formula & symmetry & theory & result \\
\hline
MgSbO(BO3) & Pnma & HSE06, of the electrons alone, at long wavelengths & birefringence 0.178; n 1.793 \\
Li2MgIr2 & I4/mmm & r2SCAN+rVV10 & ΔH_f -0.1 eV per atom \\